Computed values

At the GGA-PBEsol level, a Pd interstitial defect in cubic Y2O3 (at the lowest point of the migration energy curve) (remark: not checked against measurements) shows a relaxation volume for q = +2, EF at the VBM of 10.0 Å^3 and a V_rel (q = +2, EF = CBM) of 18.2 Å^3.

According to r2SCAN meta-GGA, the Ca–Cl complex (Ca_Ga–Cl_O) in beta-Ga2O3 (charge 0, on the Ga site with 6 O at 1.94 to 2.07 Å and the O site with 3 Ga at 1.84 to 1.94 Å, atom: Ca with 5 O at 2.12 to 2.30 Å and 1 Cl at 2.55 Å, part of the defect) has a QTAIM atomic charge of Ca in the ground state of 1.54 e.

At the optB88-vdW on rev-vdW-DF2 geometries level, an ordered monolayer of the amine C6H7N (R-NH2 → RNH2*, R = phenyl) on clean Ta-terminated θ-TaN(0001) (3.84 × 10¹⁴ molecules/cm², 2 per cell) (remark: not checked against measurements; noisy by about 0.05 eV) shows a work function of the surface without the monolayer of 5.26 eV.

At the HSE06 hybrid DFT level, Sc on Sn's site in rutile SnO2 [P42/mnm] (charge 0, spin 1/2, about Cs symmetry, nucleus: O with 2 Sn at 2.16 to 2.18 Å and 1 Sc at 2.26 Å, with the most spin) shows a ¹⁷O Fermi contact term of -50.5 MHz, an anisotropic part b of the ¹⁷O hyperfine interaction (A∥ = a_iso + 2b) of -129 MHz, a ¹⁷O CQ of -13.7 MHz, an asymmetry parameter η of 0.34, a Voronoi spin population of the atom of 0.884 electrons and a PAW-sphere s spin population of the atom of 0.013 electrons.

At the HISS level, Sc on Ce's site in ceria (CeO2) [Fm-3m] (net spin 2 μB at charge +1 and 1 μB at charge 0) (remark: the same atoms are lower as another defect) shows a configuration coordinate displacement ΔQ for the +1/0 transition of 3.57 amu^½ Å and a peak atomic displacement for the +1/0 charge-state pair of 0.26 Å.

According to r2SCAN ΔSCF on HSE06 geometries, a Hf atom (bonded to 6 O at 2.04 to 2.23 Å; 4.7 Å into the amorphous HfO2 from the SiO2/HfO2 interface nearest the channel's lower face) in a stack of La-doped HfO2/SiO2 on Si(001) (remark: atoms' shifts narrowly missed their lab check; one small model of the interface; a final state kept from drawing electrons into an empty level; the frozen core made Hf's shifts 21% too large in test molecules) has a hafnium 4f binding energy minus its average over the interior of the amorphous HfO2 layer of 0.29 eV.

According to r2SCAN meta-GGA, cubic SiC (3C, F-43m) with 3.12% of the silicon atoms replaced by titanium (1.5×10²¹ cm⁻³) (neutral dopants on a regular lattice, r2SCAN cell of the dopant-free crystal) (remark: not checked against measurements) has an average linear lattice strain if the cell were allowed to relax of 0.275 %, a linear lattice dilation per unit dopant density of 1.82 Å^3 and a calculated Eg(strained) − Eg(unstrained) for the dopant-induced lattice strain alone of 0.005 eV.

According to HSE06 hybrid DFT, Ti replacing La in hexagonal La2O3 (spin state with total moment 1 μB for defect charge 0 and 0 μB for defect charge -1, metastable form of the defect at charge -1) (remark: a lower electronic state was found; from an extrapolated curve; such barriers missed their lab check, and real ones can be far lower) has a classical e⁻ capture barrier (CCD curve crossing, q_initial = 0) of 0.13 eV and a Marcus-theory energy barrier to electron capture, initial charge 0 of 0.14 eV.

According to r2SCAN+rVV10//rev-vdW-DF2, the step Al(C2H5)* + H* ⟶ C2H6* + Al* on the mixed Al/Ru-terminated RuAl(110) slab (remark: the same calculation in rev-vdW-DF2 missed its lab check; the slab's lower magnetic state isn't used) has an activation energy Ea (reference: reactants adsorbed separately) of 1.80 eV.

According to binary-encounter-Bethe (BEB) theory on G0W0 levels//ωB97X-D3(BJ), gaseous GaMe(OAc) (name: (acetato)(methyl)gallium) (remark: not checked against measurements) has a total ionisation cross section σ_ion for 8 eV electrons of 0.0351 Å², a total ionisation cross section σ_ion for 10 eV electrons of 0.295 Å², a total ionisation cross section σ_ion for 12 eV electrons of 0.704 Å², a total ionisation cross section σ_ion for 15 eV electrons of 1.84 Å², a total ionisation cross section σ_ion for 20 eV electrons of 4.74 Å² and a total ionisation cross section σ_ion for 30 eV electrons of 9.10 Å².

According to G0W0@ωB97X-D3(BJ)//ωB97X-D3(BJ), gaseous MoF4Cl2 (name: dichlorotetrafluoromolybdenum) (remark: not checked against measurements) has a BE of occupied level 7 (levels counted from the highest, degeneracies grouped) of 16.2 eV, a BE of occupied level 8 (levels counted from the highest, degeneracies grouped) of 16.2 eV, a BE of occupied level 9 (levels counted from the highest, degeneracies grouped) of 17.3 eV, a BE of occupied level 10 (levels counted from the highest, degeneracies grouped) of 18.2 eV, a BE of occupied level 11 (levels counted from the highest, degeneracies grouped) of 18.3 eV and a BE of occupied level 12 (levels counted from the highest, degeneracies grouped) of 19.1 eV.

At the detailed balance with unit sticking on r2SCAN+rVV10//rev-vdW-DF2 level, HCHO adsorbed on Ir(100) (remark: the same calculation in rev-vdW-DF2 missed its lab check on binding energies) shows a common logarithm of the desorption rate coefficient k_des in s⁻¹ at 200 °C of -1.9, a common logarithm of the desorption rate coefficient k_des in s⁻¹ at 300 °C of 1.5 and a common logarithm of the desorption rate coefficient k_des in s⁻¹ at 400 °C of 3.8.